Calculations on orthorhombic I2 O1 Se1 (Pmmn) with rev-vdW-DF2 (remark: doubtful) yield a directionally averaged hole effective mass (harmonic mean) of 2.277 m_0. Calculations on orthorhombic C1 Hf3 Ni1 (Cmcm) with GGA-PBEsol yield a Debye temperature from elastic constants of 348.3 K. With r²SCAN, we obtain for orthorhombic ordered Hf0.5Ti0.5O2 (Cmmm) an atomic volume of 11.4 Å^3/atom. With v2-sregTM, we obtain for tetragonal As2 Na2 O1 Sc2 (I4/mmm) (+3.6% uniaxial deformation along [001], cell otherwise fixed) a DOS within ~0.2 eV of E_F of 0.080 states/eV per atom. With HSE, we obtain for trigonal La2 Lu1 O9 Y3 (P3m1) an atomic volume of 14.3 Å^3/atom. Calculations on NaBaHgBi (F-43m) (+1.5% biaxial strain in the (111) plane) with HSE (remark: doubtful) yield a directionally averaged hole effective mass (harmonic mean) of 0.810 m_0. Calculations on monoclinic Ga1 O4 V1 (P2/c) with r²SCAN yield an atomic volume of 9.7 Å^3/atom. Calculations on triclinic Ba10 N4 S3 Se1 (P1) with GGA-PBEsol yield a m_e* of 0.36 m_0. Calculations on trigonal Be1 Cd2 Mg3 Se6 (P3m1) with PBEsol0 yield a theoretical energy band gap of 2.86 eV. With BLYP, we obtain for monoclinic Mg1 S1 Se1 Te2 Zn3 (Cm) (remark: doubtful: it includes the strain energy of another functional's geometry) a formation enthalpy of -0.76 eV per atom. With GGA-PBEsol, we obtain for Ba3SnO4 (Pmm2) (remark: doubtful) a relative permittivity ε_r (electronic contribution, averaged over directions) of 5.885 and a direction-averaged n(0) of 2.426. Calculations on orthorhombic Au1 Cu1 Te1 (Cmcm) with GGA-PBEsol (remark: without LO-TO splitting) yield a highest optical phonon frequency at Γ of 208 cm^-1. Calculations on Ga3Sc2In2N7 (I4/mmm) with GGA-PBEsol yield a m_e* of 0.31 m_0. Calculations on rhombohedral F6 Fe1 Ni1 (R-3) with MS-PBEl yield a formation enthalpy of -1.87 eV per atom. Calculations on orthorhombic Co6 Mn1 Ru5 (Cmmm) (keeping the MnFe5Co6 lattice) with HSE yield a DOS within ~0.4 eV of E_F of 0.614 states/eV per atom, a spin polarisation of the electronic states near the Fermi level of 3.88 % and a highest spin moment of any atom of 3.521 Bohr magnetons. With GGA-PBEsol, we obtain for hexagonal Gd2O3 (P-3m1) (+3.6% shear, axes [11-20] and [1-100]) a theoretical energy band gap of 2.99 eV. Measurements on unstrained Gd2O3 (Ia-3) find a band gap of 5.2 eV.